Computed values

[DFT-PBEsol] scandium sesquioxide [Ia-3, #206], on the lattice of Lu2O3: lowest ω_opt(Γ) (< 0 if imaginary) = 98.75 cm-1
[MACE-MPA-0 (machine-learned potential)] AlO3Ti [R3c, #161]: lowest ω_opt(Γ) (< 0 if imaginary) = 207.5 cm-1
[DFT-PBE] PbCaTi2O6 [I-42m]: lowest ω_opt(Γ) (< 0 if imaginary) = -162.5 cm-1
[DFT (LDA)] hcp Ru [P63/mmc], +1% biaxial strain in the (0001) plane: lowest ω_opt(Γ) (< 0 if imaginary) = 208.1 cm-1